DFT results

We ran r²SCAN+rVV10 on the reaction O-[C3H9Si]* + AlHMe2 → O-AlHMe* + [C3H9Si]Me (AlHMe2 = hydridodimethylaluminium) at a full inhibitor layer of (dimethylamino)trimethylsilane (bound by SiMe3(NMe2) + H* → SiC3H9* + C2H7N; 2.8 per nm²), less one molecule per cell, on amorphous SiO2 with 4.1 OH per nm² (1.45 nm² cell) (remark: one patch of a glass that a learned potential made; the slab has a lower form) and found that its d(Si–C) of the reacting pair at the TS is 2.54 Å, its d(Al–O) of the reacting pair at the TS is 1.82 Å, its d(Si–O) of the reacting pair at the TS is 2.00 Å and its d(Al–C) of the reacting pair at the TS is 2.01 Å.
When the reaction O-[C3H9Si]* + InCp → O-In* + [C3H9Si]C5H5 (InCp = (cyclopentadienyl)indium) at a full inhibitor layer of (dimethylamino)trimethylsilane (bound by SiMe3(NMe2) + H* → SiC3H9* + C2H7N; 2.7 per nm²) on amorphous Al₂O₃ with 7.2 OH per 100 Å² of surface (1.11 nm² surface unit cell) is calculated with r²SCAN+rVV10 (remark: an unconfirmed saddle; one patch of a glass that a learned potential made; the slab has a lower form), the d(Si–C) of the reacting pair at the TS is 2.23 Å, the d(In–O) of the reacting pair at the TS is 2.26 Å, the d(Si–O) of the reacting pair at the TS is 1.84 Å, the shortest of the 5 reacting In–C distances at the transition state is 2.65 Å and the maximum reacting In-C separation at the transition state among 5 is 3.36 Å.
When the reaction O-[C3H9Si]* + GaMe3 → O-GaMe2* + [C3H9Si]Me (GaMe3 = trimethylgallium) at a full inhibitor layer of (dimethylamino)trimethylsilane (bound by SiMe3(NMe2) + H* → SiC3H9* + C2H7N; 2.5 per nm²), less one molecule per cell, on amorphous HfO₂ with 6.7 OH per 100 Å² of surface (1.19 nm² surface unit cell) is calculated with r²SCAN+rVV10 (remark: one patch of a glass that a learned potential made), the d(Si–C) of the reacting pair at the TS is 2.21 Å, the d(Ga–O) of the reacting pair at the TS is 1.94 Å, the d(Si–O) of the reacting pair at the TS is 1.94 Å and the d(Ga–C) of the reacting pair at the TS is 2.17 Å.